First-principles data

Formula, Case, Theory, Remark, Nearest Ru neighbor distance of the Mn solute [angstrom], Nearest Ni neighbor distance of the Mn solute [angstrom], Nearest Al neighbor distance of the Mn solute [angstrom], Bader charge of the Mn solute [e], Hirshfeld magnetic moment of the Mn solute [μ_B], Voronoi volume V_V of solute Mn [Å³]
manganese substituted for nickel at the coincidence-site-lattice (CSL) interface of NiAl(110) and Ru(0001), "minimum-energy site, one solute / 0.93 nm², 8:15 surface supercell match, θ = 30°, Ru strains -0.2% and -2.2%", DFT-r2SCAN, "an idealized interface, with no sites tried inside the Ru", 2.39, 2.44, 2.53, 0.10, 3.38, 13.4